First-principles data

GLLB-SC run on PbSnI6, sheet, +2.4% biaxial strain in its plane finished: electron band mass = 1.95 mₑ
r²SCAN run on trigonal ordered Mg₀.₅Zn₀.₅Se (space group P3m1, #156) finished: electron band mass = 0.16 mₑ
PBEsol run on GaAl2N3 (space group P3m1), +3% uniaxial strain along [0001] finished: electron band mass = 0.24 mₑ
PBEsol run on HfZrTi2O8 (space group P2) (remark: doubtful) finished: electron band mass = 3.42 mₑ
PBE+D3(BJ) run on montroydite (HgO), shear strain of +0.75% between the [001] and [100] directions (remark: doubtful) finished: electron band mass = 1.25 mₑ
r²SCAN run on monoclinic K₂SnGeCl₆ (space group Pm, #6), under biaxial strain of +1.5% in the (100) plane finished: electron band mass = 1.89 mₑ
GFN1-xTB (tight binding) run on molybdenum selenide MoSe₂, nanosheet, +0.75% in-plane biaxial strain finished: electron band mass = 0.58 mₑ
PBEsol run on orthorhombic ordered Sc₀.₅In₀.₅N (space group Pmm2, #25), under biaxial strain of +1.5% in the (001) plane finished: electron band mass = 0.19 mₑ